Simulation summary

[DFT-PBE] Te3MoO12 (space group R-3, #148), (0001) plane strained biaxially by +1%, remaining dimensions unchanged: average electron effective mass = 0.62 mₑ
[DFT-PBEsol] K3Sb2Cl9 (space group P321, #150), (0001) plane strained biaxially by +3%, remaining dimensions unchanged: average electron effective mass = 0.95 mₑ
[WC] La3LuO6 (space group R-3): average electron effective mass = 0.55 mₑ
[DFT-PBE] In3Al3PAs5 (space group P3m1, #156): average electron effective mass = 0.05 mₑ
[DFT-PBEsol] ScGa3O6 (space group Cm): average electron effective mass = 0.29 mₑ
[DFT-PBE] Cu3Cl2Br (space group I4/mmm, #139): average electron effective mass = 0.24 mₑ
[DFT-PBE] Li2MnV3O8 (space group R3m) (remark: doubtful: the gap is so narrow that the bands may be inverted): average electron effective mass = 1.74 mₑ
[DFT (LDA)] Ge4SSe3 (space group P-1, #2): average electron effective mass = 0.25 mₑ